compound; space group; system; method; remark; result
MgPt2Al; #139; -; r2SCAN+SOC; -; density of states within about 0.4 eV of the Fermi level 0.274 states/eV per atom
SrYSb; #139; -; DFT-LDA; -; density of states within about 0.4 eV of the Fermi level 1.036 states/eV per atom
Y3PtNi8; #8; point defect V_Y× (next to 12 Ni, 1 Pt and 3 Y), 36-atom cell; MS1; -; density of states within about 0.4 eV of the Fermi level 1.025 states/eV per atom
Cu2TiTe3; -; two-dimensional crystal; PBEsol+SOC; -; density of states within about 0.4 eV of the Fermi level 0.324 states/eV per atom
Zr3SiGe2; #15; -; mBEEF; -; density of states within about 0.4 eV of the Fermi level 0.351 states/eV per atom
Sn6Ge3Si; #8; -; HSE; -; density of states within about 0.4 eV of the Fermi level 0.068 states/eV per atom
VCo2Pt; #166; point defect Co_Pt×, 36-atom cell; r²SCAN; doubtful; "density of states within about 0.4 eV of the Fermi level 0.673 states/eV per atom; spin polarisation near the Fermi level -50.38 %; net spin moment of the cell 11.25 μB; largest spin moment on one atom 1.813 μB"
CaYCu2Ge2; P-3m1; -; r²SCAN; -; density of states within about 0.4 eV of the Fermi level 0.468 states/eV per atom